1. AuSnP2 (space group C2/m): DFT-r2SCAN Sn-site Vzz 10.6 ×10²¹ V/m², (Vxx − Vyy)/Vzz at the Sn site 0.51, P-site Vzz -5.03 ×10²¹ V/m², (Vxx − Vyy)/Vzz at the P site 0.87
2. monoclinic Sb₂AsSe₂ (space group No. 12): r2SCAN+rVV10 heat of formation -0.20 eV/atom
3. Ba5Si6 (space group Cmmm): DFT-r2SCAN C44 21.2 GPa, C55 45.0 GPa, C66 10.3 GPa
4. orthorhombic Sc₄AuCBi (space group No. 63): DFT-r2SCAN ρλ along the worst axis 45.4 ×10⁻¹⁶ Ω m²